compound & case & method & remark & solute trapping energy at the most stable trap site relative to an interstitial site in bulk Al, negative if trapped [eV] \\
\hline
H-doped Al Σ5 (310)[001] symmetric tilt grain boundary (fcc) & one solute atom per 1.01 nm² & RPBE & the same calculation in r2SCAN missed its lab check & -0.28 \\